First-principles data

crystal & space group & case & theory & remark & defect formation energy [eV] \\
\hline
rhodium nickel indium boride (Rh2NiInB) & P4/mmm, no. 123 & neutral antisite In on the Rh sublattice, 30-atom cell, chemical potentials of the pure elements & HSE06 & doubtful: it includes the strain energy of another functional's geometry & 3.28 \\
Ga5Al2P5As2 & Cm, no. 8 & neutral P vacancy defect (site 4 of 5), 28-atom cell, chemical potentials of the pure elements & r²SCAN & - & 4.15 \\
TiRu3P2 & Pmc21 & neutral Ru-on-P antisite (next to 8 Ru and 1 Ti), 24-atom cell, from the pure elements & PBEsol & - & 3.67 \\
sodium silver indium telluride (NaAgIn2Te4) & I-4, no. 82 & neutral Na vacancy defect, 32-atom cell, chemical potentials of the pure elements & PBEsol & - & 2.19 \\
ordered Ga0.75Al0.25P0.25As0.75 & Pc, no. 7 & neutral native Ga interstitial, 32-atom cell, chemical potentials of the pure elements & HSE06 & doubtful: it includes the strain energy of another functional's geometry & 2.85 \\
Bi2Se3 (dibismuth triselenide) & P-1, no. 2 & neutral interstitial Cu atom, in the bismuth-rich limit, using a cell of 30 atoms & r²SCAN & - & 0.96 \\
intermetallic Ba2SrPd4Sn3 & P-4m2, no. 115 & neutral Pd vacancy defect (site 2 of 3), 30-atom cell, chemical potentials of the pure elements & r²SCAN & - & 1.26 \\
intermetallic Ni6ZnSn & P-6m2, no. 187 & neutral antisite Zn on the Ni sublattice (site 1 of 2), 24-atom cell, chemical potentials of the pure elements & r²SCAN & - & -0.22 \\
PtPbAsO6 & P312, no. 149 & neutral interstitial Cu atom, 27-atom cell, chemical potentials of the pure elements & r²SCAN & - & -0.15 \\
Y8GaTe4S3 & R-3m, no. 166 & neutral interstitial N atom, 32-atom cell, chemical potentials of the pure elements & PET-OMAD-S (machine-learned potential) & - & -0.74 \\
Pb2Sn8Se5Te5 & P1 & neutral Sn-on-Pb antisite (next to 6 Se), 40-atom cell, from the pure elements & r²SCAN+rVV10 & doubtful: it includes the strain energy of another functional's geometry & 0.53 \\
barium zirconium phosphide (BaZrP2) & R-3m, no. 166 & neutral Ba vacancy defect, 28-atom cell, chemical potentials of the pure elements & HSE06 & doubtful: it includes the strain energy of another functional's geometry & 4.28 \\
rubidium cadmium indium chloride (RbCdInCl6) & P312, no. 149 & neutral native Cl interstitial, 27-atom cell, chemical potentials of the pure elements & r²SCAN & - & 0.74 \\
strontium gold arsenide (SrAuAs) & P-6m2, no. 187 & neutral Au vacancy defect (site 2 of 2), 36-atom cell, chemical potentials of the pure elements & PBEsol & - & 0.75 \\
Bi2Sb2S3 & R-3m, no. 166 & neutral S vacancy defect (6-fold site), 28-atom cell, chemical potentials of the pure elements & PET-OMat-S+D3(BJ) (machine-learned potential) & - & 2.16 \\
Sr2PAt & R-3m, no. 166 & neutral antisite At on the P sublattice, 28-atom cell, chemical potentials of the pure elements & r²SCAN & doubtful & 1.56 \\
intermetallic ZrAuCu4 & F-43m, no. 216 & neutral Cu vacancy defect, 24-atom cell, chemical potentials of the pure elements & r²SCAN & - & 0.98 \\
intermetallic Nb6NiCu & I4/mmm, no. 139 & neutral Nb vacancy defect (next to 2 Cu, 10 Nb and 2 Ni), 32-atom cell, chemical potentials of the pure elements & r²SCAN & - & 2.53 \\
MgSc2Hf & R-3m & neutral Sc-on-Hf antisite, 36-atom cell, from the pure elements & HSE06 & doubtful: it includes the strain energy of another functional's geometry & -0.08 \\
intermetallic Sr2Pd3InSn4 & P-4m2, no. 115 & neutral Pd vacancy defect (8-fold site), 30-atom cell, chemical potentials of the pure elements & PBEsol & - & 1.30 \\
intermetallic YRuAl11 & P-1, no. 2 & neutral Al vacancy defect (next to 12 Al, 1 Ru and 1 Y), 26-atom cell, chemical potentials of the pure elements & PBEsol & - & 0.90 \\
palladium tin selenide (PdSnSe4) & C2/m, no. 12 & neutral Sn vacancy defect, 36-atom cell, chemical potentials of the pure elements & HSE06+D3(BJ) & doubtful: it includes the strain energy of another functional's geometry & 3.63 \\
cesium magnesium silver selenide (CsMgAgSe2) & C2/m, no. 12 & neutral Mg vacancy defect, 30-atom cell, chemical potentials of the pure elements & HSE06 & doubtful: it includes the strain energy of another functional's geometry & 4.17 \\
barium strontium vanadium oxide (Ba2SrV2O8) & R-3m, no. 166 & neutral native Sr interstitial, 26-atom cell, chemical potentials of the pure elements & TPSS & doubtful: it includes the strain energy of another functional's geometry & 4.97 \\
intermetallic Sc2RhIn8 & P4/mmm, no. 123 & neutral In vacancy defect (site 3 of 3), 33-atom cell, chemical potentials of the pure elements & HSE06 & doubtful: it includes the strain energy of another functional's geometry & 1.18 \\
In5GaAs2Sb4 & P1 & neutral Sb vacancy (site 2 of 4), 36-atom cell, from the pure elements & LDA & doubtful & 2.14 \\
BaCrP2O7 & P-1, no. 2 & neutral native Ba interstitial, 44-atom cell, chemical potentials of the pure elements & AM05 & doubtful: it includes the strain energy of another functional's geometry & 1.99 \\
ordered MgSn0.5Si0.5N2 & P2_1, no. 4 & neutral Mg vacancy defect (site 2 of 2), 32-atom cell, chemical potentials of the pure elements & r²SCAN & - & 6.76 \\
BaAuIn2Si & I4mm & neutral Si-on-Au antisite, 25-atom cell, from the pure elements & SOGGA & doubtful: it includes the strain energy of another functional's geometry & 1.18 \\
titanium chromium aluminum nitride (Ti4CrAlN2) & P-6m2, no. 187 & neutral antisite Cr on the Al sublattice, 32-atom cell, chemical potentials of the pure elements & r²SCAN & - & 1.60 \\
Pb4S3Te & Amm2 & neutral Pb-on-Te antisite, 32-atom cell, from the pure elements & MS2 & doubtful: it includes the strain energy of another functional's geometry & 2.50 \\
intermetallic SrPt3Ga2 & P6/mmm, no. 191 & neutral Sr vacancy defect, 36-atom cell, chemical potentials of the pure elements & TM & doubtful: it includes the strain energy of another functional's geometry & 3.71 \\